We ran PBEsol on HSE06 geometries on S on Ge's site next to a vacancy of Ge in diamond-cubic Ge in Fd-3m (at the measured lattice, charge +1, spin 1/2, about Cs symmetry, nucleus: Ge with 3 Ge at 2.46 to 2.48 Å, with the most spin) (remark: probably depends on the cell's size; sensitive to the k-mesh; rough, as it's sensitive to the k-mesh; the isotropic part lacks core polarization) and found that its isotropic ⁷³Ge hyperfine constant is -123 MHz and its b(⁷³Ge) (hyperfine tensor with A∥ = a + 2b) is -8.81 MHz.